Simulation summary

Calculations on Heusler ScPd2In(110) (6.9 Å film) with DFT (r2SCAN) yield an average nearest-neighbour interatomic distance of 2.737 angstrom, a film thickness t from the outermost nuclear positions of 4.881 angstrom and a closest atom–atom distance of 2.660 angstrom. Calculations on tetragonal Ag4TeSe5(110) (I4/m) (18.5 Å film) with r²SCAN+SOC yield an electronic density of states near the Fermi level (within about 0.2 eV) of 0.487 states/eV per atom. With r²SCAN+SOC, we obtain for orthorhombic Ga3NAsSb(100) (Imm2) (5.6 Å film) a CBM depth below vacuum of 4.7 eV. Calculations on Se-site S (SSe) in tetragonal Nb5Se4 (I4/m) (1 in 12) with SG4 yield an electronic density of states near the Fermi level (within about 0.4 eV) of 0.541 states/eV per atom. Calculations on monoclinic KNaZnO2(110) (C2/c) (9.7 Å film) with SCAN+rVV10 (remark: doubtful: it includes the strain energy of another functional's geometry) yield a surface energy σ of 0.7 J/m^2. Calculations on trigonal Ni2Ag2In5Bi(11-20) (P3m1) (4.5 Å film) with DFT (r2SCAN) yield a surface energy σ of 0.5 J/m^2. Calculations on a neutral Ti vacancy (VTi) (next to 12 Ti) in tetragonal Ti3Cu (P4/mmm) (32-atom cell, Cu-rich) with PET-OMAD-S (machine-learned potential) yield a formation energy E_f of 2.3 eV. With DFT (r2SCAN), we obtain for a neutral Si vacancy (Vac_Si) (next to 6 Si, 2 Ti, 2 V and 2 Zr) in triclinic ZrTiV2Si8 (P1) (36-atom cell, from the pure elements) a formation energy E_f of 0.1 eV. With DFT (PBEsol), we obtain for monoclinic Ta5Pt(100) (C2/m) (4.8 Å film) a WF of 3.7 eV. With DFT (r2SCAN), we obtain for rhombohedral La2FeSnO6(11-20) (R-3) (8.7 Å film) (remark: not the ground state) a surface energy σ of 0.9 J/m^2. With hybrid DFT (HSE06), we obtain for a film, in (100) orientation, of Ba2In3Bi2 (about 12 Å thick (on the ordered crystal's own axes), with Sb for the outermost Bi) a computed E_g of 0.0 eV. Calculations on neutral Ti on the Bi site (TiBi) in monoclinic Ti4CuBi2 (C2/c) (28-atom cell) with SOGGA yield an electronic density of states near the Fermi level (within about 0.4 eV) of 1.294 states/eV per atom. With BEEF-vdW, we obtain for Pd-site Co (CoPd) in tetragonal MgTiPdIn (P4mm) (12.5% Co) an electronic density of states near the Fermi level (within about 0.4 eV) of 0.809 states/eV per atom. With BEEF-vdW, we obtain for trigonal Hf2PtS4Se2 (P3m1) a second-order elastic constant C13 of 5.80 GPa, a second-order elastic constant C33 of 17.46 GPa, a second-order elastic constant C44 of 3.85 GPa and a Poisson's ratio (Hill) of 0.239. With SOGGA, we obtain for a neutral Zn vacancy (VZn) in tetragonal Ag6ZnGa (P4/mmm) (32-atom cell) an electronic density of states near the Fermi level (within about 0.4 eV) of 0.302 states/eV per atom. With PET-OMat-S (machine-learned potential), we obtain for a neutral Al vacancy in TiFeNiAl (F-43m) (32-atom cell, from the pure elements) a formation energy E_f of 3.2 eV.